With DFT (r2SCAN), we obtain for La$_{5}$RhSn$_{2}$ (Pbam) a reflectance (450 nm) of 44 %, a reflectance (550 nm) of 47 %, a reflectance (633 nm) of 49 % and a reflectance (650 nm) of 49 %. With DFT (r2SCAN), we obtain for rocksalt terbium monoarsenide a colour CIELAB (L*) of 66, a colour CIELAB (a*) of 2, a colour CIELAB (b*) of 0.00 and a colour CIELAB (C*) of 2. Calculations on K$_{2}$Mg$_{2}$SeS$_{2}$ (C2/m) with r2SCAN+rVV10 yield a field gradient Vzz (K) of 2.98 ×10²¹ V/m², a field gradient's asymmetry (K) of 0.29, a quadrupole coupling size (K) of 4.34 MHz, a highest NQR line (K) of 2.20 MHz, a field gradient Vzz (Mg) of 0.72 ×10²¹ V/m² and a field gradient's asymmetry (Mg) of 0.66. Calculations on NaTl$_{2}$ScCl$_{6}$ (P2$_{1}$/c) with r2SCAN+rVV10 shifted to the HSE06 gap yield an onset of direct absorption at 1 per μm of 4.94 eV, a calculated onset above band gap of 0.21 eV, an onset of direct absorption at 10 per μm of 5.08 eV, a direct absorption at 589 nm of 0.00 per μm and an efficiency of an ideal solar cell 0.5 μm thick by direct absorption of 0.0 %. With DFT (r2SCAN), we obtain for FePt$_{12}$Cu$_{3}$ (P4/mmm) an electrons per atom (filled shells, Fe 3d) of 6.4, a band centre from the Fermi level (filled shells, Fe 3d) of -4.15 eV, an electrons per atom (filled shells, Pt 5d) of 9.0, a band centre from the Fermi level (filled shells, Pt 5d) of -3.51 eV, an electrons per atom (filled shells, Cu 3d) of 9.7 and a band centre from the Fermi level (filled shells, Cu 3d) of -2.32 eV. With DFT (r2SCAN), we obtain for Y$_{2}$MgTiN (P4/mmm) a colour CIELAB (L*) of 73, a colour CIELAB (a*) of 0.00, a colour CIELAB (b*) of -2 and a colour CIELAB (C*) of 2. Calculations on Rb6CaO4 (P63mc) with DFT (r2SCAN) yield an energy above hull of 0.0 meV/atom, a cohesive energy of 3.08 eV/atom and a density of 4.07 g/cm³. With hybrid DFT (HSE06), we obtain for HfNb$_{2}$Te$_{6}$ (C2/m) a calculated band gap of 0.00 eV. Calculations on Sr$_{3}$Rh$_{4}$Ge$_{4}$ (I$\bar{4}$3m) with DFT (r2SCAN) yield a calculated band gap of 0.00 eV. Calculations on CsLuZnTeSe$_{2}$ (Cmcm) with r2SCAN+rVV10 yield a field gradient Vzz (Te) of -10.2 ×10²¹ V/m², a field gradient's asymmetry (Te) of 0.80, a field gradient Vzz (Se) of 14.6 ×10²¹ V/m² and a field gradient's asymmetry (Se) of 0.23. With DFT (r2SCAN), we obtain for Y$_{6}$Ge$_{3}$Se$_{2}$S (C2/m) a unscreened plasma energy of free electrons of 2.09 eV, a least unscreened plasma energy over polarisations of 1.87 eV, a lowest plasmon of 15.74 eV, a sunlight absorbed by an opaque piece of 62 %, a daylight through a 10 nm film of 44 % and a width of hyperbolic range of 0.00 eV. With DFT (r2SCAN), we obtain for Pd$_{5}$CuBi$_{2}$ (Pmma) a mean interband ε2 from 800 to 2500 nm of 45. Calculations on AgPSe$_{4}$ (C2/c) with r2SCAN+rVV10 yield a mean Bader basin volume (Ag) of 22.6 Å³, a mean Bader basin volume (P) of 15.2 Å³ and a mean Bader basin volume (Se) of 30.8 Å³. Calculations on Sc$_{2}$NbZn (P4/mmm) with DFT (r2SCAN) yield a resistivity times mean free path along worst axis of 19.0 ×10⁻¹⁶ Ω m². Calculations on KHg$_{2}$RhF$_{8}$ (P2/m) with r2SCAN shifted to the HSE06 gap yield a calculated onset above band gap of 0.37 eV, an onset of direct absorption at 10 per μm of 3.67 eV, a direct absorption at 589 nm of 0.00 per μm and an efficiency of an ideal solar cell 0.5 μm thick by direct absorption of 5.8 %. With DFT (r2SCAN), we obtain for ScZrCoCu (F$\bar{4}$3m) a nearest neighbours (Sc–Cu) of 2.78 Å and a nearest neighbours (Zr–Co) of 2.78 Å.